First-principles data

solid Cu4Ni2(dmae)4(acac)2(OH)2Cl4, molecular crystal, SG P21/c, 2 f.u./primitive cell / rev-vdW-DF2 (remark: the crystal's electronic state is unsure) / minimum intermolecular C–H distance 2.67 Å / shortest nonbonded H...H distance between molecules 2.21 Å